Calculated properties

Calculations on cubic BaF2 (Fm-3m) with optB86b-vdW yield a compression modulus of 59 GPa. Measurements on it find a bulk modulus of 58.1 GPa (adiabatic).
Calculations on ilmenite ferrous titanate (R-3, rhombohedral) with RPBE yield a compression modulus of 151 GPa. When FeTiO3 (R-3) is measured, the bulk modulus is 170 GPa (ilmenite, 298 K).